First-principles data

r2SCAN+rVV10 gives a Mo(110)/TiN(110) stack a separation work of 3.85 J/m², an adhesion energy W$_{ad}$ (capped at twice the metal's surface energy) of 3.85 J/m², a wetting angle θ of 82 ° and an interfacial separation of 1.96 Å.
r2SCAN+rVV10 with HSE06 band edges gives P63/mmc WSe2(0001) on F-43m AlSb(111)B a VBM of WSe$_2$ relative to AlSb of -0.81 eV and a CBM of WSe$_2$ relative to AlSb of -0.95 eV.
r2SCAN+rVV10 with HSE06 band edges gives the tetragonal HfSiS(001)/ferroelectric orthorhombic ZrO$_2$(100) contact (remark: this method failed a lab check: a barrier's change between two metals on one substrate) a Φ$_{Bn}$ of 1.09 eV and a Φ$_{Bp}$ of 4.41 eV.
r2SCAN with HSE06 band edges gives Ti$_3$Si on a-ZrO$_2$ (remark: a learned potential made the glass; doubtful) a Φ$_{Bp}$ of 4.151 eV.
r2SCAN meta-GGA predicts that the interface between a-La$_{0.6}$B$_{0.4}$O$_{1.5}$ and GaN (remark: a learned potential made the glass) has a gate insulator density ρ$_{ins}$ of 5.107 g/cm^3 and a gate dielectric optical permittivity ε$_{opt}$ of 3.511.
HSE06 + spin-orbit coupling predicts that the interface of Al$_x$Ga$_{1-x}$Sb (x = 0.9375) with GaP$_{1-x}$Sb$_x$ (x = 0.9375) on InAs(001) has a CBM of GaP$_{0.0625}$Sb$_{0.9375}$ relative to Al$_{0.9375}$Ga$_{0.0625}$Sb of -0.431 eV, a VBM of Al$_{0.9375}$Ga$_{0.0625}$Sb relative to GaP$_{0.0625}$Sb$_{0.9375}$ of -0.377 eV, a calculated bandgap of Al$_{0.9375}$Ga$_{0.0625}$Sb of 1.387 eV and a calculated bandgap of GaP$_{0.0625}$Sb$_{0.9375}$ of 0.579 eV.
HSE06 + spin-orbit coupling gives Al0.125Ga0.875N/Al0.3125Ga0.6875N on GaN(0001) a CBM of Al$_{0.3125}$Ga$_{0.6875}$N relative to Al$_{0.125}$Ga$_{0.875}$N of 0.206 eV, a calculated bandgap of Al$_{0.125}$Ga$_{0.875}$N of 3.466 eV and a calculated bandgap of Al$_{0.3125}$Ga$_{0.6875}$N of 3.795 eV.
r2SCAN+rVV10 predicts that tetragonal WO$_3$(001) on a cubic SiGe(110) substrate has an ideal work of separation (W$_{sep}$) of 1.05 J/m², a minimum interfacial distance of 1.63 Å and an interface dipole barrier of 1.06 eV.
r2SCAN+rVV10 gives B20 PdGa(110) on a cubic TmAu(110) substrate an ideal work of separation (W$_{sep}$) of 3.00 J/m², a minimum interfacial distance of 2.65 Å and a ΔΦ (PdGa relative to TmAu) of 0.96 eV.
HSE06 with r2SCAN's spin-orbit shift gives MoS2 on WSeTe a calculated bandgap of WSeTe of 1.493 eV and a calculated bandgap of MoS$_2$ of 2.074 eV.
r2SCAN meta-GGA gives CdTc on a-HfO$_2$ (remark: a learned potential made the glass; this method failed a lab check: effective work function on HfO₂) a Φ$_m$,eff of 3.766 eV.
r2SCAN+rVV10 predicts that R3m InSe(0001) on C2/c Y2SiO5(10-1) has an ideal work of separation (W$_{sep}$) of 0.29 J/m², a minimum interfacial distance of 3.01 Å and an interface dipole barrier of -0.47 eV.
r2SCAN+rVV10 predicts that Pm-3m LaPd3(100) on I-42d MgGeAs2(001) has a minimum interfacial distance of 2.40 Å and an interface dipole barrier of -0.16 eV.
r2SCAN+rVV10 with HSE06 band edges gives a film of tetragonal ZnSnP$_2$(110) on tetragonal CdSnP$_2$(110) (remark: not checked against measurements) a VBM of ZnSnP$_2$ relative to CdSnP$_2$ of 0.01 eV and a CBM of ZnSnP$_2$ relative to CdSnP$_2$ of 0.53 eV.
r2SCAN+rVV10 predicts that ZrSe2 on Mo0.75W0.25S2 has an E$_b$ of 15.59 meV Å⁻², an interlayer spacing of 3.411 Å and an interfacial dipole step ΔV of 0.029 eV.
r2SCAN meta-GGA gives amorphous Ho0.8Ta0.2O1.7 on GaN (remark: a learned potential made the glass) a gate insulator density ρ$_{ins}$ of 8.463 g/cm^3 and a gate dielectric optical permittivity ε$_{opt}$ of 3.888.
r2SCAN+rVV10 gives a Ti(0001)/β-silicon nitride-type Si$_3$N$_4$(10$\bar{1}$0) stack (remark: this method failed its lab check) a separation work of 4.26 J/m², an adhesion energy W$_{ad}$ (capped at twice the metal's surface energy) of 4.26 J/m² and a wetting angle θ of 39 °.
r2SCAN meta-GGA gives ScPt on Si(111) an energy per unit interface area of 0.19 J/m².
r2SCAN meta-GGA gives crystalline Mo3VC4 on amorphous HfO2 (remark: a learned potential made the glass; this method failed its lab check) a Φ$_m$,eff of 4.484 eV.
r2SCAN+rVV10 gives I4/mcm Ta2Si(101) on I41/amd BaCu2O2(112) a minimum interfacial distance of 1.89 Å and an interface dipole barrier of 0.54 eV.
r2SCAN meta-GGA gives PtSi on BP(110) an energy per unit interface area of 1.48 J/m².
r2SCAN meta-GGA gives crystalline Re$_3$W on a-HfO$_2$, with 4.5 interfacial O atoms per nm² (remark: a learned potential made the glass) a metal work function after separation from the dielectric of 5.323 eV and an ideal work of separation with unrelaxed surfaces of 2.257 J/m².
HSE06 + spin-orbit coupling gives the interface of In$_{0.1875}$Ga$_{0.8125}$As$_{0.5}$Sb$_{0.5}$ with Hg$_{0.375}$Zn$_{0.3125}$Mg$_{0.3125}$S$_{0.875}$Te$_{0.125}$ on InP(110) a VBM of In$_{0.1875}$Ga$_{0.8125}$As$_{0.5}$Sb$_{0.5}$ relative to Hg$_{0.375}$Zn$_{0.3125}$Mg$_{0.3125}$S$_{0.875}$Te$_{0.125}$ of 1.303 eV, a calculated bandgap of In$_{0.1875}$Ga$_{0.8125}$As$_{0.5}$Sb$_{0.5}$ of 0.609 eV and a calculated bandgap of Hg$_{0.375}$Zn$_{0.3125}$Mg$_{0.3125}$S$_{0.875}$Te$_{0.125}$ of 1.488 eV.
r2SCAN+rVV10 gives Pm-3m HfRu(110) on I4/mmm BaO2(001) (remark: this method failed a lab check: work of separation) an ideal work of separation (W$_{sep}$) of 4.94 J/m².
r2SCAN with HSE06 band edges gives Pt$_3$Sn deposited on 4H-SiC(0001) (remark: this method failed its lab check) a Φ$_{Bn}$ of 1.83 eV and a Φ$_{Bp}$ of 1.31 eV.
r2SCAN+rVV10 gives orthorhombic NbB(001) on a hexagonal SrCuAs(10$\bar{1}$0) substrate (remark: this method failed a lab check: work of separation) an ideal work of separation (W$_{sep}$) of 2.12 J/m².
r2SCAN with HSE06 band edges predicts that largely disordered CuTi on a-ZrO$_2$, with 4.5 interfacial O atoms per nm² (remark: a learned potential made the glass; doubtful) has a Φ$_{Bp}$ of 4.102 eV.
r2SCAN with HSE06 band edges predicts that Gd deposited on diamond(111) (remark: this method failed its lab check; 4f levels left out) has a Φ$_{Bn}$ of 3.94 eV and a Φ$_{Bp}$ of 1.36 eV.
HSE06 + spin-orbit coupling gives the interface of In$_x$Ga$_{1-x}$As (x = 0.6875) with InAs on InAs(001) a CBM of InAs relative to In$_{0.6875}$Ga$_{0.3125}$As of -0.009 eV, a VBM of In$_{0.6875}$Ga$_{0.3125}$As relative to InAs of 0.104 eV, a calculated bandgap of In$_{0.6875}$Ga$_{0.3125}$As of 0.205 eV and a calculated bandgap of InAs of 0.300 eV.
r2SCAN meta-GGA predicts that Ni$_2$Si deposited on Si(111), with interfacial Mg has an energy per unit interface area of 0.53 J/m².
r2SCAN+rVV10 with HSE06 band edges predicts that the tetragonal MoO$_2$(101)/orthorhombic AlGaN$_2$(100) [wurtzite (11-20)] contact (remark: this method failed a lab check: a barrier's change between two metals on one substrate) has a Φ$_{Bn}$ of 1.69 eV and a Φ$_{Bp}$ of 2.70 eV.
r2SCAN with HSE06 band edges gives Hf5Sn3 on Cd2SeTe(001) (remark: this method failed its lab check) a Φ$_{Bn}$ of -0.24 eV and a Φ$_{Bp}$ of 1.33 eV.